{"compound": "Y6CoCu5", "space_group": "Immm", "system": "(001) surface, 21.6 Å film", "method": "PBEsol", "E_vac − EF [eV]": 3.24}
{"compound": "NbRhCu4", "space_group": "F-43m", "method": "OFR2", "electronic density of states near the Fermi level (within about 0.4 eV) [states/eV per atom]": 0.406}
{"compound": "Ta2MoN3", "space_group": "Pmc21", "system": "neutral N vacancy (next to 4 Mo and 1 Ta), 24-atom cell, from the pure elements", "method": "PET-OMAD-S (machine-learned potential)", "E_f [eV]": 1.11}
{"compound": "Y3Ca", "space_group": "P6_3/mmc, hexagonal", "method": "SevenNet-l3i5 (machine-learned potential)", "mean atomic volume [Å3/atom]": 34.4}